Computed values

[r2SCAN+rVV10 and r2SCAN] hexagonal CsLuS2 (P6_3/mmc): position of the strongest infrared absorption band = 180 1/cm, intensity of the strongest IR band = 1028 km/mol, total integrated IR intensity = 1352 km/mol, wavenumber of the highest-lying longitudinal polar phonon = 297 1/cm
[r2SCAN and HSE06] urusovite CuAlO(AsO4): position of the strongest infrared absorption band = 650 1/cm, intensity of the strongest IR band = 591 km/mol, total integrated IR intensity = 4718 km/mol, wavenumber of the highest-lying longitudinal polar phonon = 1019 1/cm
[DFT-r2SCAN] tetragonal Na5Er4Si4O16F (I-4): position of the strongest infrared absorption band = 936 1/cm, intensity of the strongest IR band = 2845 km/mol, total integrated IR intensity = 17299 km/mol, wavenumber of the highest-lying longitudinal polar phonon = 1041 1/cm
[DFT-r2SCAN] rhombohedral ZnAlPSe (R3m): position of the strongest infrared absorption band = 437 1/cm, intensity of the strongest IR band = 737 km/mol, total integrated IR intensity = 1390 km/mol, wavenumber of the highest-lying longitudinal polar phonon = 473 1/cm
[DFT-r2SCAN] hexagonal Sc2(SO3)3 (P6_3/m): position of the strongest infrared absorption band = 783 1/cm, intensity of the strongest IR band = 4012 km/mol, total integrated IR intensity = 13725 km/mol, wavenumber of the highest-lying longitudinal polar phonon = 1131 1/cm
[r2SCAN+U and HSE06] triclinic Sr3LaMn2W2O12 (P1): position of the strongest infrared absorption band = 286 1/cm, intensity of the strongest IR band = 1844 km/mol, total integrated IR intensity = 20410 km/mol, wavenumber of the highest-lying longitudinal polar phonon = 797 1/cm
[DFT-r2SCAN] cubic CoAsS (P2_13): position of the strongest infrared absorption band = 357 1/cm, intensity of the strongest IR band = 390 km/mol, total integrated IR intensity = 918 km/mol, wavenumber of the highest-lying longitudinal polar phonon = 400 1/cm
[r2SCAN and HSE06] SrSnIrO6 (P-31c): position of the strongest infrared absorption band = 498 1/cm, intensity of the strongest IR band = 4530 km/mol, total integrated IR intensity = 7753 km/mol, wavenumber of the highest-lying longitudinal polar phonon = 688 1/cm
[DFT-r2SCAN] triclinic US2O9 (P-1): position of the strongest infrared absorption band = 1188 1/cm, intensity of the strongest IR band = 2557 km/mol, total integrated IR intensity = 9005 km/mol, wavenumber of the highest-lying longitudinal polar phonon = 1407 1/cm
[DFT-r2SCAN] rhombohedral CsClO3 (R3m): position of the strongest infrared absorption band = 949 1/cm, intensity of the strongest IR band = 1272 km/mol, total integrated IR intensity = 1563 km/mol, wavenumber of the highest-lying longitudinal polar phonon = 1016 1/cm
[r2SCAN+rVV10 and r2SCAN] Rb2PbCl6 (Fm-3m): position of the strongest infrared absorption band = 274 1/cm, intensity of the strongest IR band = 440 km/mol, total integrated IR intensity = 825 km/mol, wavenumber of the highest-lying longitudinal polar phonon = 292 1/cm
[r2SCAN and HSE06] Gd3AuO6 (P-1): position of the strongest infrared absorption band = 309 1/cm, intensity of the strongest IR band = 1231 km/mol, total integrated IR intensity = 7554 km/mol, wavenumber of the highest-lying longitudinal polar phonon = 675 1/cm